Calculations on Ti2WGe6 (#21) with r2SCAN yield a states at Fermi level with spin-orbit coupling of 0.27 per eV per atom.
With r2SCAN, we obtain for Ca4Au3In (#47) a states at Fermi level with spin-orbit coupling of 0.44 per eV per atom.
Calculations on Ag2CuSiTe4 (I-4) with r2SCAN+rVV10 yield a states at Fermi level with spin-orbit coupling of 0.67 per eV per atom.
Calculations on Cs2PdICl6 (#139) with r2SCAN+rVV10 yield a states at Fermi level with spin-orbit coupling of 0.23 per eV per atom.
Calculations on Pd3Ag4Au4 (#38) with r2SCAN yield a states at Fermi level with spin-orbit coupling of 0.29 per eV per atom.
With r2SCAN, we obtain for Y5BiS4 (#12) a states at Fermi level with spin-orbit coupling of 0.45 per eV per atom.
With r2SCAN, we obtain for Zr6PtSe2 (#189) a states at Fermi level with spin-orbit coupling of 0.42 per eV per atom.
Calculations on PtAgBi2 (#164) with r2SCAN+rVV10 yield a states at Fermi level with spin-orbit coupling of 0.39 per eV per atom.
Calculations on Ca2Au8Sn (#12) with r2SCAN yield a states at Fermi level with spin-orbit coupling of 0.32 per eV per atom.
With r2SCAN, we obtain for Hf3NiRh2Ga3 (P-62m) a states at Fermi level with spin-orbit coupling of 0.39 per eV per atom.
Calculations on BaAuGa3 (Cmcm) with r2SCAN yield a states at Fermi level with spin-orbit coupling of 0.35 per eV per atom.
Calculations on AcRuAsH (#129) with r2SCAN yield a states at Fermi level with spin-orbit coupling of 0.44 per eV per atom.
With r2SCAN, we obtain for MgCrSn4 (I4/mcm) a states at Fermi level with spin-orbit coupling of 0.50 per eV per atom.
With r2SCAN+rVV10, we obtain for Ag2AuSiSe4 (#121) a states at Fermi level with spin-orbit coupling of 0.83 per eV per atom.
With r2SCAN, we obtain for Pd2HfGe (Cmcm) a states at Fermi level with spin-orbit coupling of 0.57 per eV per atom.
Calculations on Pt8Zn2Sn (#12) with r2SCAN yield a states at Fermi level with spin-orbit coupling of 0.55 per eV per atom.
Calculations on La12RhIr6 (#148) with r2SCAN yield a states at Fermi level with spin-orbit coupling of 0.64 per eV per atom and a cohesive energy with spin-orbit coupling of 5.41 eV/atom.
With r2SCAN, we obtain for Zn2Ga3Sn (#63) a states at Fermi level with spin-orbit coupling of 0.34 per eV per atom.
With r2SCAN, we obtain for LiAu2 (#63) a states at Fermi level with spin-orbit coupling of 0.21 per eV per atom.
With r2SCAN, we obtain for Ta4Ru5Ge (#123) a states at Fermi level with spin-orbit coupling of 0.71 per eV per atom.
With r2SCAN, we obtain for Ag4SnSb (#123) a states at Fermi level with spin-orbit coupling of 0.36 per eV per atom.
With r2SCAN, we obtain for Cu3AuAl2 (#12) a states at Fermi level with spin-orbit coupling of 0.22 per eV per atom.
Calculations on Ti2Ni5Pt (Pbam) with r2SCAN yield a states at Fermi level with spin-orbit coupling of 0.16 per eV per atom and a cohesive energy with spin-orbit coupling of 5.21 eV/atom.
With r2SCAN, we obtain for Ba2AgSn (#11) a states at Fermi level with spin-orbit coupling of 0.66 per eV per atom.
With r2SCAN, we obtain for Sr3Al2SnO9 (#164) a states at Fermi level with spin-orbit coupling of 0.39 per eV per atom.
Calculations on YCoSn2 (#2) with r2SCAN yield a states at Fermi level with spin-orbit coupling of 0.30 per eV per atom.
Calculations on CaNiSn4 (Cmcm) with r2SCAN yield a states at Fermi level with spin-orbit coupling of 0.41 per eV per atom.
Calculations on AgNiNpO6 (#163) with r2SCAN+U yield a states at Fermi level with spin-orbit coupling of 0.37 per eV per atom.
With r2SCAN, we obtain for La2RuAuIn (#11) a states at Fermi level with spin-orbit coupling of 0.55 per eV per atom.
With r2SCAN, we obtain for PdPtCuIn (#216) a states at Fermi level with spin-orbit coupling of 0.39 per eV per atom.
With r2SCAN, we obtain for TaNb6Mo3 (#11) a states at Fermi level with spin-orbit coupling of 0.93 per eV per atom.
With r2SCAN, we obtain for Fe2Ir9Cu (#123) a states at Fermi level with spin-orbit coupling of 1.02 per eV per atom and a cohesive energy with spin-orbit coupling of 5.89 eV/atom.